DFT results

- amorphous AlSiOx (Al:Si = 69:31): r²SCAN (remark: a learned potential made the glass) static dielectric constant 7.796
- amorphous SiZrLaPOx (Si:Zr:La:P = 53:21:14:12): r²SCAN (remark: a learned potential made the glass) static dielectric constant 8.701